Within DFT (r2SCAN), a neutral Hg-on-Te antisite (next to 4 Hg) in BeHg3Se2Te2 (Pmm2) (32-atom cell) is found to have a mean radial shift ⟨Δr⟩ of the defect's first neighbours (negative if inward) of -0.014 angstrom and a largest host-atom relaxation distance of 0.768 angstrom.

Within DFT-PBEsol, a neutral cobalt vacancy (site 3 of 3) in CrCo₇ intermetallic (P6̄m2, #187) (supercell of 24 atoms) (remark: doubtful) is found to have a mean radial shift ⟨Δr⟩ of the defect's first neighbours (negative if inward) of -0.022 angstrom and a largest host-atom relaxation distance of 0.057 angstrom.

A neutral copper vacancy in barium copper fluoride Ba₂CuF₆ (Cmce, #64) (supercell of 36 atoms) was studied in DFT (r2SCAN), where its mean radial shift ⟨Δr⟩ of the defect's first neighbours (negative if inward) equals 0.284 angstrom and its largest host-atom relaxation distance equals 0.692 angstrom.

Within DFT (r2SCAN), a neutral Te vacancy (site 2 of 2) in BaPdTe (P-6m2) (36-atom cell) is found to have a mean radial shift ⟨Δr⟩ of the defect's first neighbours (negative if inward) of 0.174 angstrom and a largest host-atom relaxation distance of 0.174 angstrom.

A neutral copper vacancy in CaCuZnAl intermetallic (R3m, #160) (supercell of 32 atoms) was studied in DFT (r2SCAN), where its mean radial shift ⟨Δr⟩ of the defect's first neighbours (negative if inward) equals -0.020 angstrom and its largest host-atom relaxation distance equals 0.179 angstrom.

A neutral selenium vacancy (site 3 of 7) in TaMo₃Se₇Te (Cm, #8) (supercell of 24 atoms) was studied in r2SCAN+rVV10, where its mean radial shift ⟨Δr⟩ of the defect's first neighbours (negative if inward) equals -0.141 angstrom and its largest host-atom relaxation distance equals 0.178 angstrom.

Within DFT-PBEsol, a neutral zirconium vacancy (11-fold site) in Zr₅Zn₂Sn intermetallic (Fmmm, #69) (supercell of 32 atoms) is found to have a mean radial shift ⟨Δr⟩ of the defect's first neighbours (negative if inward) of -0.052 angstrom and a largest host-atom relaxation distance of 0.246 angstrom.

A neutral iridium vacancy (6-fold site) in yttrium iridium boride Y₃Ir₇B₂ (C2/m, #12) (supercell of 36 atoms) was studied in DFT (r2SCAN), where its mean radial shift ⟨Δr⟩ of the defect's first neighbours (negative if inward) equals 0.009 angstrom and its largest host-atom relaxation distance equals 0.087 angstrom.

A neutral Ge vacancy (site 1 of 5) in SnGe9 (I-4m2) (30-atom cell) was studied in DFT (r2SCAN), where its mean radial shift ⟨Δr⟩ of the defect's first neighbours (negative if inward) equals -0.194 angstrom and its largest host-atom relaxation distance equals 0.221 angstrom.

A neutral silicon-on-antimony antisite in Zr₆SiSb₂ (P31m, #157) (supercell of 27 atoms) was studied in DFT (r2SCAN), where its mean radial shift ⟨Δr⟩ of the defect's first neighbours (negative if inward) equals -0.073 angstrom and its largest host-atom relaxation distance equals 0.081 angstrom.

Within DFT (r2SCAN), a neutral antimony-on-ruthenium antisite in hafnium ruthenium antimonide HfRuSb (F4̄3m, #216) (supercell of 24 atoms) is found to have a mean radial shift ⟨Δr⟩ of the defect's first neighbours (negative if inward) of 0.254 angstrom and a largest host-atom relaxation distance of 0.308 angstrom.

A neutral Ta vacancy (site 2 of 2) in Ta2WMoN4 (P2/m) (32-atom cell) was studied in DFT (r2SCAN), where its mean radial shift ⟨Δr⟩ of the defect's first neighbours (negative if inward) equals 0.026 angstrom and its largest host-atom relaxation distance equals 0.096 angstrom.

A neutral barium vacancy in Ba₂SrAg₆ intermetallic (P3̄1m, #162) (supercell of 27 atoms) was studied in DFT (r2SCAN), where its mean radial shift ⟨Δr⟩ of the defect's first neighbours (negative if inward) equals -0.077 angstrom and its largest host-atom relaxation distance equals 0.135 angstrom.

Within r2SCAN+rVV10, a neutral molybdenum-on-tellurium antisite (site 2 of 6) in WMo₃S₂Te₆ (Cm, #8) (supercell of 24 atoms) is found to have a mean radial shift ⟨Δr⟩ of the defect's first neighbours (negative if inward) of -0.206 angstrom and a largest host-atom relaxation distance of 0.290 angstrom.

Within DFT (r2SCAN), a neutral P vacancy (4-fold site) in Ca2ScPt7P3 (I-4m2) (26-atom cell) is found to have a mean radial shift ⟨Δr⟩ of the defect's first neighbours (negative if inward) of -0.125 angstrom and a largest host-atom relaxation distance of 0.139 angstrom.

Within DFT-PBEsol, a neutral gallium vacancy (next to 10 Ga and 2 Mg) in MgGa₅ intermetallic (R32, #155) (supercell of 24 atoms) is found to have a mean radial shift ⟨Δr⟩ of the defect's first neighbours (negative if inward) of -0.058 angstrom and a largest host-atom relaxation distance of 0.215 angstrom.

Within DFT (r2SCAN), a neutral calcium-on-magnesium antisite in CaMg₂Cu₂ intermetallic (I4/mmm, #139) (supercell of 25 atoms) is found to have a mean radial shift ⟨Δr⟩ of the defect's first neighbours (negative if inward) of 0.123 angstrom and a largest host-atom relaxation distance of 0.152 angstrom.

A neutral rhodium vacancy in barium iridium rhodium silicide BaIrRhSi₂ (I4̄m2, #119) (supercell of 25 atoms) was studied in DFT (r2SCAN), where its mean radial shift ⟨Δr⟩ of the defect's first neighbours (negative if inward) equals -0.236 angstrom and its largest host-atom relaxation distance equals 0.264 angstrom.

A neutral selenium vacancy (site 2 of 3) in lead tin selenide Pb₅SnSe₆ (P3̄m1, #164) (supercell of 36 atoms) was studied in DFT (r2SCAN), where its mean radial shift ⟨Δr⟩ of the defect's first neighbours (negative if inward) equals -0.090 angstrom and its largest host-atom relaxation distance equals 0.095 angstrom.

Within DFT (r2SCAN), a neutral phosphorus vacancy in Zr₂Cu₂Si₂AsP (P4mm, #99) (supercell of 32 atoms) is found to have a mean radial shift ⟨Δr⟩ of the defect's first neighbours (negative if inward) of -0.110 angstrom and a largest host-atom relaxation distance of 0.114 angstrom.

Within r2SCAN+D3(BJ), a neutral bismuth-on-tellurium antisite (site 6 of 7) in Bi₅SbSe₂Te₇ (P1, #1) (supercell of 30 atoms) is found to have a mean radial shift ⟨Δr⟩ of the defect's first neighbours (negative if inward) of -0.011 angstrom and a largest host-atom relaxation distance of 0.103 angstrom.

A neutral Na vacancy (7-fold site) in Na2HSI (P21/m) (40-atom cell) was studied in DFT (r2SCAN), where its mean radial shift ⟨Δr⟩ of the defect's first neighbours (negative if inward) equals -0.028 angstrom and its largest host-atom relaxation distance equals 0.547 angstrom.

Within hybrid DFT (HSE06), a neutral Sn vacancy in Ba3SnS4 (Pmm2) (32-atom cell) is found to have a mean radial shift ⟨Δr⟩ of the defect's first neighbours (negative if inward) of 0.707 angstrom and a largest host-atom relaxation distance of 1.728 angstrom.

Within DFT (r2SCAN), a neutral zinc-on-gold antisite in Ca₂Au₃Zn₆ intermetallic (P31m, #157) (supercell of 33 atoms) is found to have a mean radial shift ⟨Δr⟩ of the defect's first neighbours (negative if inward) of -0.057 angstrom and a largest host-atom relaxation distance of 0.109 angstrom.